DFT results

Q: What does r2SCAN+rVV10 with HSE06 band edges give for R3m InSe(0001) on C2/c Y2SiO5(10-1)?
A: The valence band lineup (InSe measured from Y₂SiO₅) is 2.03 eV and the conduction band lineup (InSe measured from Y₂SiO₅) is -3.41 eV.

Q: What does r2SCAN+rVV10 with HSE06 band edges give for the Cmc2₁ SrBi₂Ta₂O₉(100)/Pm3̄m SrTiO₃(100) heterointerface?
A: The valence band lineup (SrBi₂Ta₂O₉ measured from SrTiO₃) is -0.124 eV and the conduction band lineup (SrBi₂Ta₂O₉ measured from SrTiO₃) is 0.276 eV.

Q: What does r2SCAN+rVV10 with HSE06 band edges give for the I4̄2d CuAlTe₂(110)/I4/mcm TlInTe₂(211) heterointerface?
A: The valence band lineup (CuAlTe₂ measured from TlInTe₂) is -0.253 eV and the conduction band lineup (CuAlTe₂ measured from TlInTe₂) is 0.945 eV.

Q: What does r2SCAN+rVV10 with HSE06 band edges give for the I4/mmm CaO₂(001)/F4̄3m CdTe(100) heterointerface?
A: The valence band lineup (CaO₂ measured from CdTe) is -1.68 eV and the conduction band lineup (CaO₂ measured from CdTe) is 2.14 eV.